formula, space group, system, theory, remark, result
PdAu6In2, C2/m, "(010) surface, 8.2 Å film", r²SCAN, doubtful, electronic DOS in a window of about ±0.2 eV centered on the Fermi energy 0.286 states/eV per atom
TiV2Ir, Ama2, "(110) surface, 7.8 Å film", r²SCAN, -, electronic DOS in a window of about ±0.2 eV centered on the Fermi energy 1.163 states/eV per atom
NbTaHf2Ge2 (100) surface, "Immm, no. 71", d_slab = 7.6 Å, r²SCAN, -, electronic DOS in a window of about ±0.2 eV centered on the Fermi energy 1.002 states/eV per atom
PdCo2Si2, "P4/mbm, no. 127", -, PBEsol+SOC, -, electronic DOS in a window of about ±0.2 eV centered on the Fermi energy 0.551 states/eV per atom
Sc6SiSe5 (010) surface, "C2/m, no. 12", d_slab = 5.7 Å, r²SCAN, -, electronic DOS in a window of about ±0.2 eV centered on the Fermi energy 0.430 states/eV per atom
TiRuRhZn, -, "(110) film, about 8 Å thick, with Ir for the outermost Rh", mBEEF, -, electronic DOS in a window of about ±0.2 eV centered on the Fermi energy 0.577 states/eV per atom
Zn2IrMg2 (110) surface, "C2/c, no. 15", d_slab = 8.5 Å, r2SCAN+D3(BJ), -, electronic DOS in a window of about ±0.2 eV centered on the Fermi energy 0.365 states/eV per atom
TiTe4, "P4/mcc, no. 124", -, r²SCAN, -, electronic DOS in a window of about ±0.2 eV centered on the Fermi energy 0.270 states/eV per atom
Al3AuY3Si2 (10-10) surface, "P-62m, no. 189", d_slab = 12.0 Å, HSE, -, electronic DOS in a window of about ±0.2 eV centered on the Fermi energy 0.350 states/eV per atom
ThSi2-type yttrium disilicide, "I4_1/amd, no. 141", -, GGA-PBEsol, -, electronic DOS in a window of about ±0.2 eV centered on the Fermi energy 0.409 states/eV per atom
Ca4Mg, P-421c, -, GGA-PBEsol, -, electronic DOS in a window of about ±0.2 eV centered on the Fermi energy 1.254 states/eV per atom
Au4NiY5 (110) surface, "P4/mmm, no. 123", d_slab = 9.9 Å, r2SCAN+rVV10, -, electronic DOS in a window of about ±0.2 eV centered on the Fermi energy 0.809 states/eV per atom
SnLa, -, "(001) film, with a thickness of about 13 Å", r²SCAN, -, electronic DOS in a window of about ±0.2 eV centered on the Fermi energy 0.712 states/eV per atom
RhPtLaGe2, -, "(100) film, approximately 8 Å thick, indexed in the ordered unit cell, with Ru on the outermost Pt sites", HSE, -, electronic DOS in a window of about ±0.2 eV centered on the Fermi energy 0.304 states/eV per atom
PdIn2, -, "(111) film, about 7 Å thick, with Cd for the outermost In", rVV10, doubtful, electronic DOS in a window of about ±0.2 eV centered on the Fermi energy 0.480 states/eV per atom
GaMnGe (001) surface, "I4/mmm, no. 139", d_slab = 23.0 Å, r²SCAN, -, electronic DOS in a window of about ±0.2 eV centered on the Fermi energy 0.464 states/eV per atom; electron spin polarization in an energy window around EF -17.63 %; maximum local spin moment 3.588 Bohr magnetons
AuMg2Ba (001) surface, "Cmcm, no. 63", d_slab = 4.2 Å, r2SCAN+SOC, -, electronic DOS in a window of about ±0.2 eV centered on the Fermi energy 0.848 states/eV per atom
GaNi2Mg, "P4/mmm, no. 123", -, r2SCAN+rVV10, -, electronic DOS in a window of about ±0.2 eV centered on the Fermi energy 0.547 states/eV per atom; Fermi velocity averaged over the Fermi surface 4.939 10⁵ m/s
TiV2Ag2S6 (110) surface, "C2/m, no. 12", d_slab = 9.5 Å, GGA-PBEsol, -, electronic DOS in a window of about ±0.2 eV centered on the Fermi energy 0.377 states/eV per atom
BiInMg (010) surface, "Pnma, no. 62", d_slab = 10.0 Å, v2-sregTM, -, electronic DOS in a window of about ±0.2 eV centered on the Fermi energy 0.373 states/eV per atom
AlAu2Ca2, -, "(100) film, with a thickness of about 15 Å, orientation given in the ordered crystal's own axes", N12, -, electronic DOS in a window of about ±0.2 eV centered on the Fermi energy 0.525 states/eV per atom
L21 InPd2Mn (110) surface, -, d_slab = 4.5 Å, AM05, doubtful, electronic DOS in a window of about ±0.2 eV centered on the Fermi energy 0.568 states/eV per atom
Nb5Ta4Ti, "P4/mmm, no. 123", -, r²SCAN, -, electronic DOS in a window of about ±0.2 eV centered on the Fermi energy 1.540 states/eV per atom
Pt2BaAsSb (010) surface, "P2_1/m, no. 11", d_slab = 6.9 Å, WC, doubtful: the cell's symmetry or starting geometry may have kept it from a lower structure, electronic DOS in a window of about ±0.2 eV centered on the Fermi energy 0.650 states/eV per atom
Y3C2, P-3m1, "(11-20) surface, 5.4 Å film", r²SCAN, -, electronic DOS in a window of about ±0.2 eV centered on the Fermi energy 0.672 states/eV per atom
SnNiCuAg (010) surface, "Ama2, no. 40", d_slab = 8.9 Å, GGA-PBEsol, doubtful, electronic DOS in a window of about ±0.2 eV centered on the Fermi energy 0.523 states/eV per atom
Pd2LaMg2 (100) surface, "I4/mmm, no. 139", d_slab = 10.3 Å, GGA-PBEsol, doubtful, electronic DOS in a window of about ±0.2 eV centered on the Fermi energy 0.463 states/eV per atom
Al2MoTi3 (10-10) surface, "P-3m1, no. 164", d_slab = 11.6 Å, DFT-LDA, -, electronic DOS in a window of about ±0.2 eV centered on the Fermi energy 0.761 states/eV per atom
Sn2SSe2Te (110) surface, "Imm2, no. 44", d_slab = 16.3 Å, GGA-PBEsol, -, electronic DOS in a window of about ±0.2 eV centered on the Fermi energy 0.226 states/eV per atom
DyTlSe2, R-3m, -, GGA-PBEsol, doubtful, electronic DOS in a window of about ±0.2 eV centered on the Fermi energy 1.608 states/eV per atom
TiSi, Cmcm, "(010) surface, 4.7 Å film", r²SCAN, -, electronic DOS in a window of about ±0.2 eV centered on the Fermi energy 0.529 states/eV per atom
CuPt2Co, -, "(110) film, around 8 angstroms thick, outermost cobalt swapped out for rhodium", r²SCAN, -, electronic DOS in a window of about ±0.2 eV centered on the Fermi energy 0.860 states/eV per atom; electron spin polarization in an energy window around EF -43.31 %; maximum local spin moment 2.245 Bohr magnetons